DFT results

Formula	Symmetry	Case	Functional	Remark	Result
Sc6TeSe	Amm2	+1% biaxial strain in the (001) plane	HISS+SOC	doubtful: the average over energy may be far from the value at the Fermi level itself, and can even change the other way	density of states within about 0.2 eV of the Fermi level 0.804 states/eV per atom
B2 IrAl	Pm-3m	(111) plane strained biaxially by +1.5%	DFT (r2SCAN)	doubtful	density of states within about 0.2 eV of the Fermi level 0.277 states/eV per atom; mean Fermi velocity 4.393 10⁵ m/s